DFT results

When cubic Hg6PmZn in Fm-3m, no. 225 is calculated with DFT (r2SCAN), the formation energy is -0.09 eV per atom. When MgMn2MoO6 in R3 is calculated with DFT (r2SCAN), the magnetic moment is 0.00 μB per atom. We ran DFT-PBE on Ti2OsSi in F-43m and found that its density is 8.99 g/cm³, its energy above competing phases is 255 meV/atom, its cohesive energy is 6.38 eV/atom and its states at Fermi level is 0.57 per eV per atom. We ran DFT (LDA) on BaMnGa in P4/nmm and found that its magnetisation with spins free to turn is 0.00 T and its lead of the lowest order, collinear or not, over parallel spins is 33 meV per magnetic atom. We ran DFT-PBE on rhombohedral BGdN2 in R-3m, no. 166 and found that its volume is 14.9 Å³ per atom. When Mg3SeO6 in R3 is calculated with DFT (r2SCAN), the formation energy is -2.08 eV per atom. We ran DFT (r2SCAN) on cubic Ce2FeZn6 in Fm-3m, no. 225 and found that its formation energy is -0.14 eV per atom. When tetragonal B4CoNp in P4/mmm, no. 123 is calculated with DFT (r2SCAN), the energy above competing phases is -32 meV/atom and the states at Fermi level is 0.26 per eV per atom.